Calculated properties

cubic MgHg3Te4 in P-43m, cubic by hybrid DFT (HSE06) → calculated smallest valence-to-conduction band separation at the same k-point 0.77 eV, calculated E_gap with SO coupling 0.47 eV
Aurivillius-phase SrBi2Nb2O9 in Cmc2_1, orthorhombic by hybrid DFT (HSE06) → calculated smallest valence-to-conduction band separation at the same k-point 3.77 eV, calculated density 7.09 g/cm3, energy above the lowest-energy combination of other phases -12 meV/atom; vs expt.: band gap = 3.43 eV (orthorhombic), density = 7.275 g/cm³ (from XRD lattice parameters)
La2FeGaO6 in P21/c by hybrid DFT (HSE06) → calculated smallest valence-to-conduction band separation at the same k-point 3.44 eV, calculated E_gap with SO coupling 3.43 eV
monoclinic Rb2InGe4As7 in Cm, monoclinic by hybrid DFT (HSE06) → calculated smallest valence-to-conduction band separation at the same k-point 0.09 eV